Computed values

rhombohedral SnBiSbTe₄ (#160), atomically thin sheet, 1L nanosheet
functional: rev-vdW-DF2
calculated energy gap: 0.69 eV

tetragonal SiS2 (I-42d), (110) surface, 5.7 Å film
functional: PBE+D3(BJ)
calculated energy gap: 2.13 eV